Simulation summary

Q: What does DFT-r2SCAN give for a hydrogen interstitial defect (Hᵢ) in hafnium tin oxide HfSnO₄ [Cmmm, no. 65]?
A: The change in cell volume induced by one extra hydrogen atom is 7.5 Å3 and the change in total magnetic moment of the cell on adding one H atom is 0.00 Bohr magnetons.